Simulation summary

filled skutterudite As12Fe4Sr | r2SCAN | density 6.92 g/cm³
Au3Sb (Pnma) | r2SCAN | mean Bader charge (Au) -0.21 e | mean Bader charge (Sb) 0.64 e